First-principles data

Crystal, Symmetry, System, Theory, Lowest optical phonon at the zone centre (negative if imaginary) [cm⁻¹]
TaWCoAl6, P2, -, EAM (force field), -66.84
AgAu3In, C2/c, -, r2SCAN, 33.33
Al5N4As, R-3m, -, PET-OMAD-S (machine-learned potential), 88.98
HfZrCo2Au2Zn2, P-4m2, -, SevenNet-l3i5 (machine-learned potential), -41.61
V6RhGa, Pm-3, -, PBEsol, 147.9
L12 Ti3Au, -, -, vdW-DF-cx, 148.4
Cd3Hg2ZnS6, P3m1, -, Stillinger-Weber (force field), 35.08
ordered PdGe0.5Si0.5, Pmma, -, SevenNet-l3i5 (machine-learned potential), -37.88
Ti2FeIr2CuGa2, P-4m2, -, MACE-MPA-0 (machine-learned potential), 40.49
C6H6N2O2, Pna21, -, rVV10, 33.69
CaSc2SiO6, Cc, -, rigid-ion Morse (force field), 102.4
NpS, Fm-3m, +2.4% biaxial strain in the (001) plane, SevenNet-0 (machine-learned potential), 181.7
As2S2Se, R3m, -, rev-vdW-DF2, 56.39
Hf6Zn7, R-3m, -, MACE-MPA-0 (machine-learned potential), 55.12
C2H12Ga2N2, P21/c, pressure: 2 GPa, PET-OMat-S+D3(BJ) (machine-learned potential), 40.13
Ca2Zn4S5Te, P3, -, PET-OMAD-S (machine-learned potential), 58.13
Sr2Ta3O8, C2/m, -, MACE-MPA-0 (machine-learned potential), -108.9
tetragonal cesium superoxide, I4/mmm, biaxially strained by -1.2% in the (001) plane, r2SCAN, 147.9
Nb6AgPd3, Amm2, -, PBEsol, 50.76
Ta4MoFe3, I4/mmm, -, MACE-MPA-0 (machine-learned potential), 59.22
Fe2Pd3Ni3, Pmmm, -, MACE-MPA-0 (machine-learned potential), 111.2
Hf2TaTiCr8, P-4m2, -, PBEsol, 120.4
LaLiF4, P4/mmm, -, PET-MAD-S 1.6 (machine-learned potential), -180.6
CaCu3Si2, P6/mmm, -, SevenNet-l3i5 (machine-learned potential), 101.0